First-principles data

When barium selenite in P2₁/m (300 K) is calculated with r2SCAN, the phonon thermal conductivity is 2.1 W/(m·K), the isotopically pure lattice thermal conductivity is 2.1 W/(m·K), the lattice thermal conductivity at a crystallite size of 100 nm is 1.6 W/(m·K), the lattice thermal diffusivity (D_lat) is 1.1 mm²/s, the CV is 1.90 MJ/(m³ K) and the heat-capacity-weighted relative anharmonic linewidth (% of phonon frequency) is 3.8.